Simulation summary

formula; space group; functional; calculated lowest direct band-gap energy E_dir [eV]
Si2N2O; Cmc21; GW (G0W0 from PBE); 7.090